First-principles data

PBEsol ΔSCF on r²SCAN+rVV10 geometries predicts that a surface Zr atom (bonded to 7 O, and to O of the adsorbate; 1.2 Å below the adsorbate-free surface's top heavy atom) beside intact adsorbed CoCp(CO)2 on hydroxylated monoclinic ZrO2(-111), with 4.5 bridging OH per nm² (coverage 0.75 per nm²) (remark: its lab check passed, but had no case like this; less sure, as electrons probably drifted into a level that the hole pulls down; less sure for a transition metal in a compound) has a Zr 3d5/2 binding energy shift relative to the substrate peak of 0.46 eV.